Simulation summary

We ran PBEsol on SbInS₃ (P2₁/m, no. 11) and found that its average volume per atom is 24.2 Å³ per atom.
When Zr3CuAu2Ga3Sn3 (P-1) is calculated with MS-PBEl, the E_f is -0.49 eV per atom.
When AlN (R3m, no. 160) (-1.6% uniaxial strain along [0001]) is calculated with r2SCAN, the lattice parameter a is 3.102 Å, the c-axis lattice parameter is 37.05 Å, the mass density is 3.307 g/cc, the mean nearest-neighbour (NN) spacing is 1.879 Å, the minimum first-shell coordination distance d_min of N is 1.871 Å and the longest N bond length in the first coordination shell is 1.888 Å. In experiments on unstrained AlN (hexagonal, P63mc), the density is 3.26 g/cm³ (theoretical).
We ran rMS-RPBEl on zinc-blende CdTe (F-43m) (+1% uniaxial strain along [111]) and found that its strain energy E_s is 0.464 meV atom⁻¹ and its uniaxial stress (+ tensile, − compressive) is 0.523 GPa.